With GGA-PBEsol, we obtain for SSeTe₄Zn₆ [P4̄m2, No. 115] a D_calc of 5.524 g/cm^3, a mean nearest-neighbour distance of 2.521 Å, a length of lattice vector a of 4.169 Å, a length of lattice vector c of 17.53 Å, a mean interatomic distance between sulfur and its 4 nearest neighbouring atoms of 2.401 Å and a mean interatomic distance between tellurium and its 4 nearest neighbouring atoms of 2.602 Å.

With GGA-PBE, we obtain for ordered Si₀.₅Sn₀.₁₂₅Ge₀.₃₇₅ [P4̄3m, No. 215] a D_calc of 3.982 g/cm^3, a mean nearest-neighbour distance of 2.464 Å, a length of lattice vector a of 5.721 Å, a mean interatomic distance between germanium and its 4 nearest neighbouring atoms of 2.450 Å and a mean interatomic distance between tin and its 4 nearest neighbouring atoms of 2.564 Å.

Calculations on C₅GePbSi₄Sn [Pm, No. 6] with GGA-PBE yield a D_calc of 5.541 g/cm^3, a mean nearest-neighbour distance of 1.974 Å, a length of lattice vector a of 5.985 Å, a cell parameter along the b axis of 3.312 Å, a length of lattice vector c of 8.632 Å and a conventional unit-cell parameter β of 91.42 deg.

Calculations on ordered InSb₀.₂₅As₀.₇₅ [P4̄3m, No. 215] with GGA-PBEsol yield a D_calc of 5.608 g/cm^3, a mean nearest-neighbour distance of 2.672 Å, a length of lattice vector a of 6.202 Å, a mean interatomic distance between arsenic and its 4 nearest neighbouring atoms of 2.658 Å and a mean interatomic distance between antimony and its 4 nearest neighbouring atoms of 2.773 Å.

With GGA-PBEsol, we obtain for Al₂BiGa₅O₁₂ [R3, No. 146] a D_calc of 6.611 g/cm^3, a mean nearest-neighbour distance of 1.934 Å, a length of lattice vector a of 5.071 Å, a length of lattice vector c of 27.20 Å, a mean interatomic distance between bismuth and its 6 nearest neighbouring atoms of 2.333 Å and a mean interatomic distance between gallium and its 6 nearest neighbouring atoms of 2.022 Å.

With GGA-PBE, we obtain for Al₃As₂GaIn₄P₆ [Pm, No. 6] a D_calc of 4.048 g/cm^3, a mean nearest-neighbour distance of 2.461 Å, a length of lattice vector a of 7.075 Å, a cell parameter along the b axis of 4.087 Å, a length of lattice vector c of 13.62 Å and a conventional unit-cell parameter β of 100.0 deg.

Calculations on ordered GeSe₀.₅S₀.₅ [Pm, No. 6] with rVV10 yield a D_calc of 4.545 g/cm^3, a mean nearest-neighbour distance of 2.581 Å, a mean interatomic distance between sulfur and its 3 nearest neighbouring atoms of 2.558 Å and a mean interatomic distance between selenium and its 3 nearest neighbouring atoms of 2.707 Å.

With r²SCAN, we obtain for AlF₈GaNa₂ [Amm2, No. 38] a D_calc of 3.300 g/cm^3, a mean nearest-neighbour distance of 1.911 Å, a length of lattice vector a of 5.305 Å, a cell parameter along the b axis of 3.712 Å, a length of lattice vector c of 15.06 Å and a mean interatomic distance between aluminum and its 6 nearest neighbouring atoms of 1.815 Å.